First-principles data

1. Hf-doped cubic SrTiO₃ (Pm-3m) with 3.7% of the Ti sites substituted (6.2×10²⁰ cm⁻³), periodically repeated neutral dopants, lattice constants fixed at the undoped r2SCAN values, no SOC: TASK on r²SCAN geometries (remark: not checked against measurements; forms that distort the whole host were lower) doping-induced valence band edge shift (aligned at the host cores) -0.013 eV, unfolded spectral weight of the valence band maximum 100 %, Hf contribution to the valence band maximum 0.0 %, CBM shift upon doping, with host-core alignment 0.022 eV, CBM spectral weight 87 %, projection of the CBM state onto Hf 0.2 %